Calculated properties

- Mg2ZnO3 (space group Immm), N substituting for O (site 1 of 2), 1 in 15: PBEsol+D3(BJ) net μ_spin per cell 1 μ_B, maximum site-projected spin moment 0.413 μ_B
- GeSiO₄ (space group P2₁), Fᵢ (q = 0), 24-atom cell: PBEsol net μ_spin per cell 1 μ_B, maximum site-projected spin moment 0.373 μ_B
- Mo₄S₂AsTe₅ (space group P3m1), far pair: r²SCAN+rVV10 (remark: doubtful: the moment doesn't fit the electron count, so bands are partly filled on this k-mesh) net μ_spin per cell 1.062 μ_B, maximum site-projected spin moment 0.160 μ_B
- In₅GaP₆ (space group P-4m2), V_In (q = 0) (site 3 of 3), 24-atom cell: r2SCAN (remark: doubtful: the moment doesn't fit the electron count, so bands are partly filled on this k-mesh) net μ_spin per cell 1.678 μ_B, maximum site-projected spin moment 0.179 μ_B
- rock-salt ZnO (space group Fm-3m), Cr substituting for Zn, 1 in 16: PBE+U (remark: doubtful: the moment doesn't fit the electron count, so bands are partly filled on this k-mesh) net μ_spin per cell 3.037 μ_B, maximum site-projected spin moment 2.772 μ_B
- SnSi₇C₈ (space group R3m), N_C (site 7 of 8), 4.17% N: SCAN (remark: doubtful) net μ_spin per cell 0.375 μ_B, maximum site-projected spin moment 0.041 μ_B
- Ga₃AlN₄ (space group Cmmm), C_N (next to 1 Al and 5 Ga), 25% C: HSE06 (remark: doubtful) net μ_spin per cell 0.021 μ_B, maximum site-projected spin moment 0.007 μ_B
- SnP₂O₇ (space group P-1), As_O (site 5 of 7), 1 in 28: r2SCAN net μ_spin per cell 1 μ_B, maximum site-projected spin moment 0.314 μ_B
- Sc₂O₃ (space group R-3c), Pb_Sc, 25% Pb: PBE net μ_spin per cell 0.968 μ_B, maximum site-projected spin moment 0.169 μ_B
- Rb₂CaSnCl₆ (space group R3), V_Cl (q = 0) (site 1 of 2), 30-atom cell: PBE net μ_spin per cell 1 μ_B, maximum site-projected spin moment 0.224 μ_B
- Ag₂AlGaTe₄ (space group I-4), Co_Al, 1 in 4: PBE0 net μ_spin per cell 2 μ_B, maximum site-projected spin moment 2.263 μ_B
- Sc₂InGaO₆ (space group R3), Cd_Ga, 1 in 4: PBEsol net μ_spin per cell 0.998 μ_B, maximum site-projected spin moment 0.106 μ_B
- corundum-type Cr₂O₃, Mn_Cr, 1 in 16: r2SCAN net μ_spin per cell 1 μ_B
- AlTaO₄ (space group I4₁md), Si_Al, 1 in 6: PBE (remark: doubtful) net μ_spin per cell 0.108 μ_B, maximum site-projected spin moment 0.050 μ_B
- In₃Ga₂As₃Sb₂ (space group Cm), V_Sb (q = 0) (next to 4 In), 30-atom cell: PBE (remark: doubtful: the moment doesn't fit the electron count, so bands are partly filled on this k-mesh) net μ_spin per cell 0.667 μ_B, maximum site-projected spin moment 0.060 μ_B
- HfSnO₄ (space group Cm), V_Sn (q = 0) (site 2 of 2), 36-atom cell: PBEsol (remark: doubtful) net μ_spin per cell 4 μ_B
- LiAgCl2 (space group R3m), Se substituting for Cl (next to 1 Ag and 3 Li), 1 in 14: PBEsol net μ_spin per cell 0.999 μ_B, maximum site-projected spin moment 0.318 μ_B
- MoWO₆ (space group P4mm), V_W (q = 0), 32-atom cell: PBE net μ_spin per cell 0.005 μ_B, maximum site-projected spin moment 0.002 μ_B
- Cu₂GaScO₄ (space group P-3m1), Cu_Sc (q = 0), 32-atom cell: AM05 net μ_spin per cell 0.070 μ_B, maximum site-projected spin moment 0.033 μ_B
- LiPt₂S₃ (space group R-3m), Co_Pt (4-fold site), 25% Co: AM05 net μ_spin per cell 1 μ_B, maximum site-projected spin moment 0.940 μ_B
- In2Ga4PAs5 (space group Pm), Ti substituting for In (next to 2 As and 2 P), 1 in 4: LDA net μ_spin per cell 0.925 μ_B, maximum site-projected spin moment 0.735 μ_B
- orthorhombic FeS₂, Hᵢ (q = 0), 24-atom cell: r²SCAN+rVV10 (remark: doubtful: the moment doesn't fit the electron count, so bands are partly filled on this k-mesh) net μ_spin per cell 0.778 μ_B, maximum site-projected spin moment 0.632 μ_B
- CaLa2RuO6 (space group R-3), Fe substituting for Ru, 1 in 4: r2SCAN net μ_spin per cell 8.001 μ_B, maximum site-projected spin moment 1.834 μ_B
- Na₆PBi (space group P-6m2), V_Na (q = 0) (11-fold site), 24-atom cell: PBE+D3(BJ) (remark: doubtful) net μ_spin per cell 0.259 μ_B, maximum site-projected spin moment 0.038 μ_B